compound  space group  system  experiment  theory  remark  calculated band gap [eV]
monoclinic InGa<sub>5</sub>Te<sub>3</sub>Se<sub>3</sub>  Cm, #8  -  -  r²SCAN+D3(BJ)  -  1.32
triclinic CsNbI<sub>5</sub>Cl  P1, #1  same cell size and shape as RbNbI<sub>5</sub>Cl  -  HSE06  -  1.28
SnSe2  P21/c  -  SnSe2 (P-3m1): band gap 1.0 eV  PBE0  -  3.11
orthorhombic CoPt<sub>3</sub>Ni<sub>4</sub>  Imm2, #44  -  -  HISS  -  0.00
trigonal Mg<sub>2</sub>Zn<sub>6</sub>S<sub>5</sub>Se<sub>3</sub>  P3m1, #156  -  -  rMS-RPBEl  -  1.96
tetragonal BaYPb  I4/mmm, #139  -  -  WC  -  0.00
triclinic C<sub>10</sub>H<sub>14</sub>O<sub>4</sub>Pt  P-1, #2  -  -  DD-RSH-CAM  -  5.61
monoclinic MgAl  C2/m, #12  -  MgAl (phase not stated): band gap 0 eV (metallic, no gap)  HSE06  -  0.00
L12 TiCo<sub>3</sub>  Pm-3m, #221  uniaxial [111] strain of +1.6%  -  PBEsol+DMFT  -  0.00
trigonal Ba<sub>2</sub>CoZnO<sub>2</sub>S<sub>2</sub>  P3m1, #156  (0001) in-plane biaxial strain of +1.2%  -  HSEsol  -  2.80
monoclinic Pd<sub>2</sub>SnS<sub>6</sub>  C2/m, #12  same cell size and shape as Pd<sub>2</sub>GeS<sub>6</sub>  -  rev-vdW-DF2  -  0.48
CrSe2  -  sheet  -  LDA  not the ground state  0.00